DFT results

r2SCAN predicts that a defect pair of a Si vacancy defect and a B dopant on a Si site in zinc-blende SiC (lowest formation energy configuration for each q) (remark: the spin is unsure; the pair may not be bound; not checked against measurements) has a lowest diagonal component of the elastic dipole tensor in its principal axes, for charge state -2 and a Fermi level at the valence band edge (positive if it swells the crystal) of -7.3 eV, a middle eigenvalue of the elastic dipole tensor, charge state -2, EF at the valence band maximum (positive for lattice expansion) of -5.4 eV and a P_max(q = -2, EF = E_VBM), largest eigenvalue of the elastic dipole tensor (positive = expansion) of -1.5 eV.
r2SCAN gives a defect pair of an Y dopant on a Hf site and a Si dopant on a Hf site in m-HfO2 (lowest formation energy configuration for each q) (remark: not checked against measurements) a lowest diagonal component of the elastic dipole tensor in its principal axes, for charge state -1 and a Fermi level at the valence band edge (positive if it swells the crystal) of 6.9 eV, a middle eigenvalue of the elastic dipole tensor, charge state -1, EF at the valence band maximum (positive for lattice expansion) of 10.7 eV and a P_max(q = -1, EF = E_VBM), largest eigenvalue of the elastic dipole tensor (positive = expansion) of 19.6 eV.
HSE06 gives a defect pair of the O self-interstitial and a Si dopant on an Y site in cubic Y2O3 (Ia-3, #206) (lowest formation energy configuration for each q) (remark: not checked against measurements) a lowest diagonal component of the elastic dipole tensor in its principal axes, for charge state +1 and a Fermi level at the valence band edge (positive if it swells the crystal) of -6.8 eV, a middle eigenvalue of the elastic dipole tensor, charge state +1, EF at the valence band maximum (positive for lattice expansion) of -2.6 eV and a P_max(q = +1, EF = E_VBM), largest eigenvalue of the elastic dipole tensor (positive = expansion) of 0.9 eV.
r2SCAN gives C on N's site next to Zr on Al's site in wurtzite AlN (P63mc) (in its lowest form at each charge) (remark: not checked against measurements) a lowest diagonal component of the elastic dipole tensor in its principal axes, for charge state +1 and a Fermi level at the valence band edge (positive if it swells the crystal) of 13.2 eV, a middle eigenvalue of the elastic dipole tensor, charge state +1, EF at the valence band maximum (positive for lattice expansion) of 16.3 eV and a P_max(q = +1, EF = E_VBM), largest eigenvalue of the elastic dipole tensor (positive = expansion) of 16.3 eV.